DFT results

β-Si3N4(10-10) with surface densities of 4.5 nm⁻² NH2 and 4.5 nm⁻² NH, following replacement of 0.8 nm⁻² NH2 with F, cell area 1.32 nm² by r²SCAN+rVV10 => highest occupied level of the slab's upper half (relative to vacuum) -4.99 eV, lowest unoccupied level of the slab's upper half (relative to vacuum) -0.73 eV
InP(110) surface carrying 2.7 adsorbed fluorine atoms per nm², with no adsorbates beforehand, cell area 1.47 nm² by r²SCAN+rVV10 (remark: a rebuilt layer, which a real surface needn't reach; this method missed its lab check on level shifts) => highest occupied level of the slab's upper half (relative to vacuum) -6.36 eV, lowest unoccupied level of the slab's upper half (relative to vacuum) -4.98 eV
AlN(0001) surface precovered with 3/4 ML OH and 1/4 ML H2O atop Al, with 2.0 HF per nm² then adsorbed, cell area 1.00 nm² by r²SCAN+rVV10 (remark: a rebuilt layer, which a real surface needn't reach; the polar slab has an unscreened field; the starting surface has a lower form) => highest occupied level of the slab's upper half (relative to vacuum) -7.53 eV, lowest unoccupied level of the slab's upper half (relative to vacuum) -2.53 eV
HF-treated MoO3(010) (alpha phase, bare before treatment, 5.4 molecules adsorbed per nm²), cell area 1.29 nm² by HSE06//r²SCAN+rVV10 (remark: a rebuilt layer, which a real surface needn't reach; the slab may be too thin) => highest occupied level of the slab's upper half (relative to vacuum) -9.12 eV, lowest unoccupied level of the slab's upper half (relative to vacuum) -5.46 eV
initially bare Ge(100), with buckled dimers (p(2×2)), after adsorbing 4.7 I per nm², 1.28 nm² cell by HSE06//r²SCAN+rVV10 (remark: r2SCAN+rVV10 missed its lab check on level shifts) => highest occupied level of the slab's upper half (relative to vacuum) -5.82 eV, lowest unoccupied level of the slab's upper half (relative to vacuum) -4.63 eV
initially bare tetragonal SrTiO3(001), SrO-ended, after replacing 5.0 O per nm² by 2 Cl each, 1.21 nm² cell by HSE06//r²SCAN+rVV10 (remark: a rebuilt layer, which a real surface needn't reach) => highest occupied level of the slab's upper half (relative to vacuum) -7.36 eV, lowest unoccupied level of the slab's upper half (relative to vacuum) -4.16 eV
α-quartz SiO2(10-10) with 7.6 vicinal silanols per nm², after adsorbing 3.1 HF per nm², cell area 1.31 nm² by r²SCAN+rVV10 => highest occupied level of the slab's upper half (relative to vacuum) -7.91 eV, lowest unoccupied level of the slab's upper half (relative to vacuum) -1.16 eV
HBr-treated Al2O3(1-102) (alpha phase, bare before treatment, 0.8 molecules adsorbed per nm²), cell area 1.22 nm² by r²SCAN+rVV10 => highest occupied level of the slab's upper half (relative to vacuum) -6.98 eV, lowest unoccupied level of the slab's upper half (relative to vacuum) -2.10 eV